First-principles data

Compound	Space group	Case	Functional	Remark	Magnetic moment per atom [μB/atom]
MnNi$_2$S$_6$	No. 12	-	r2SCAN+rVV10	-	0.3
Ir2RhCo3	P3m1	(11-20) surface, 6.6 Å film	r2SCAN	-	1.1
β-manganese selenide	-	-	SCAN	-	2.5
NaCoF3	Pnma	(100) surface, 11.2 Å film	r2SCAN+rVV10	not the ground state	0.6
1T-vanadium(II) bromide	-	two-dimensional crystal, 1 layer	r2SCAN+D3(BJ)+SOC	not the ground state	1.0
Ca2Cu2CoO2S2	I4/mmm	-	LDA	doubtful	0.2
Y2Mn3NiSi4	P-4m2	-	HSE06	-	1.2
Fe2Co3PtNi2	Cmmm	-	AM05	-	1.5
SmNi2Ge2	I4/mmm	(100) surface, 4.1 Å film	PBEsol	-	1.2
(101)-oriented Ni$_2$Cu surface	No. 141	10.3 Å film	r2SCAN	-	0.4
Mn2GeSe4	I-42m	(101) surface, 15.2 Å film	r2SCAN	not the ground state	1.4
MnCoTe$_2$	No. 115	two-dimensional crystal, 2 layers	LDA	doubtful	0.5